| compound | symmetry | system | functional | computed E_gap [eV] |
|---|---|---|---|---|
| alpha-Bi₂SeO₅ | - | - | PBEsol+D3(BJ) | 2.88 |
| LiCa4Ga3N6 | Im-3m | - | SCAN+rVV10 | 1.06 |
| WNi₂Ag | P4/mmm | - | DFT-HSE06 | 0.00 |
| TeSe₂ | C2 | - | HSE06+D3(BJ) | 1.21 |
| Sr₃Sc₂O₆ | I4/mmm | in the unit cell of Sr₃Al₂O₆ | DFT-HSE06 | 4.03 |
| Mg₂ZnCdTe₄ | Pm | - | OFR2 | 1.79 |
| GaNbO4 | F-43m | - | N12 | 5.23 |
| Ga₂AlAsSe₂S | Cm | - | PBE0-1/3 | 3.12 |
| MgPt2Zn | P4/mmm | - | DFT-PBEsol | 0.00 |
| BaPt | R3̄m | - | DFT-PBEsol | 0.00 |
| Nb₅AlC₂ | P6̄m2 | - | DFT-HSE06 | 0.00 |
| ordered Ba₀.₃₇₅Sr₀.₆₂₅Si₂ | Pm | - | DFT-r2SCAN | 0.94 |
| WTlOI2Br2 | C2/m | - | HISS | 0.00 |
| Cs₂ThBr₆ | P3̄m1 | - | DFT-HSE06 | 5.36 |
| InAl3P2As2 | R3m | at 6 GPa | DD-PBE0 | 1.80 |
| Zr₆CdGa | Pm3̄ | - | DFT-HSE06 | 0.00 |